Simulation summary

HSE run on tetragonal URh2Si2 (I4/mmm, No. 139) finished: net spin moment = 0.00 μB per atom
GGA-PBEsol run on tetragonal Tl2CdSiS4 (I-42m, No. 121), on the lattice of Tl2CdGeS4 finished: c13 = 16.86 GPa, c33 = 93.79 GPa, c44 = 8.06 GPa, νH = 0.336, polycrystalline longitudinal sound velocity = 2.871 km s⁻¹, polycrystalline transverse sound velocity = 1.428 km s⁻¹
GGA-PBEsol run on monoclinic ordered Cd0.8Hg0.2O (C2/m, No. 12), +3.6% biaxial strain in the (001) plane, other dimensions held (remark: doubtful: the average over energy may be far from the value at the Fermi level itself, and can even change the other way) finished: electronic density of states near the Fermi level (within about 0.2 eV) = 0.287 states/eV per atom
r2SCANh run on trigonal ordered W0.5Mo0.5Se0.25Te1.75 (P3m1, No. 156), -1% uniaxial strain along [1-100] finished: calculated direct gap Eg,dir = 1.028 eV
LDA run on tetragonal BaNiGe3 (I4mm, No. 107) finished: calculated bandgap = 0.00 eV
LDA run on tetragonal MnFe2Si (P4/mmm, No. 123), spins 120° spiral finished: electronic density of states near the Fermi level (within about 0.4 eV) = 0.972 states/eV per atom, maximum spin magnetic moment on a single atom = 2.349 μ_B, relative total energy (ferromagnetic start = 0) = 94.21 meV per Mn atom
PBEsol+DMFT run on orthorhombic Mn2B2Sn (Cmmm, No. 65) finished: long-time d-shell moment in the paramagnet (maximum over sites) = 0.658 μ_B, max. instantaneous d moment = 1.996 μ_B, quasiparticle mass enhancement = 1.793
SevenNet-0 (machine-learned potential) run on orthorhombic Co4PtCu (Pmm2, No. 25) finished: formation energy from the elements = 0.00 eV per atom
r²SCAN run on monoclinic SnWO5 (C2, No. 5) finished: atomic volume = 11.9 Å3/atom
GGA-PBEsol run on tetragonal Ni (I4/mmm, No. 139) finished: mass density = 9.264 g/cc, mean nearest-neighbour distance = 2.402 Å, a-axis lattice constant = 2.898 Å, lattice constant c = 2.505 Å, average Ni-site bond length (14 nearest neighbors) = 2.558 Å; vs observed: Ni (fcc, Fm-3m): density = 8.8 g/cm³ (298 K)
HSE06+BSE run on C5H3ClN2O2 (P1), at 2 GPa finished: lowest direct exciton binding energy = 2.660 eV, energy of the first bright exciton = 2.668 eV
r²SCAN run on orthorhombic Mn5Ni (Amm2, No. 38) finished: atomic volume = 10.4 Å3/atom
rev-vdW-DF2 run on orthorhombic SnClI (Pnma, No. 62) finished: electron effective mass = 0.45 mₑ
SevenNet-l3i5 (machine-learned potential) run on tetragonal CrMnRh4Al2 (P4/mmm, No. 123) finished: G_Hill = 51.34 GPa, VRH Young's modulus = 141.6 GPa, c11 = 304.8 GPa, c12 = 90.32 GPa, c13 = 188.7 GPa, c33 = 207.6 GPa
GGA-PBEsol run on tetragonal GdCoGe3 (I4mm, No. 107) finished: frequency of the lowest Γ-point optical mode (negative values denote imaginary frequencies) = 95.54 cm^-1
B3PW91 run on bismuthinite (Bi2S3), at 4 GPa finished: calculated bandgap = 2.16 eV; vs observed: Bi2S3 (Pnma) at ambient pressure: band gap = 1.33 eV
PET-OMat-S (machine-learned potential) run on rhombohedral Ru3Co2Al5 (R-3m, No. 166) finished: G_Hill = 105.4 GPa, VRH Young's modulus = 266.0 GPa, c11 = 333.8 GPa, c12 = 116.7 GPa, c13 = 106.4 GPa, c33 = 346.0 GPa
LDA run on YCrNi6 (P4/mmm) finished: electronic density of states near the Fermi level (within about 0.2 eV) = 0.725 states/eV per atom, electron spin polarization in an energy window around EF = 82.84 %, G_Hill = 82.21 GPa, VRH Young's modulus = 215.7 GPa, c11 = 287.0 GPa, c12 = 137.7 GPa
r²SCAN run on tetragonal BaAu2AlSn (P4/nmm, No. 129), at 1 GPa finished: volumetric strain = -1.407 %
r2SCAN+rVV10 run on orthorhombic ordered Hf0.75Ti0.25O2 (Pmmm, No. 47), at 3 GPa finished: calculated bandgap = 2.07 eV
GGA-PBEsol run on Zr2Pd2InBi (I-42d) finished: formation energy from the elements = -0.64 eV per atom
r²SCAN run on monoclinic Sr2MoAgO6 (C2/m, No. 12) (remark: doubtful) finished: mean nearest-neighbour distance = 2.055 Å, a-axis lattice constant = 9.741 Å
SOGGA run on hexagonal PtAg3 (P63/mmc, No. 194), started as Cmcm finished: formation energy from the elements = 0.21 eV per atom
r²SCAN run on Ta2W3Mo2 (R-3m), +1% biaxial strain in the (0001) plane finished: electronic density of states near the Fermi level (within about 0.2 eV) = 0.390 states/eV per atom, E_strained − E_unstrained = 3.931 meV per atom, average of the two in-plane principal stresses (tension taken as positive) = 3.889 GPa